{"formula": "rhombohedral K₄BeP₂ (potassium beryllium phosphide)", "sg": "R-3m, no. 166", "xc": "r2SCAN+rVV10 with independent particles and r2SCAN+rVV10's gap", "ion-clamped dielectric constant within the independent-particle approximation (IPA)": 4.76, "difference in optical absorption threshold between polarizations [eV]": 0.10}
{"formula": "RbI2Cl", "sg": "R3m", "xc": "r2SCAN+rVV10", "magnetic moment [μB per atom]": 0.00}
{"formula": "cubic intermetallic Lu₂PdPt", "sg": "Fm-3m, no. 225", "xc": "r2SCAN", "magnetic moment [μB per atom]": 0.00}
{"formula": "orthorhombic CsSbI₄", "sg": "Cmcm, no. 63", "xc": "r2SCAN, averaged at 300 K", "mean hole effective mass m_h* [mₑ]": 0.289}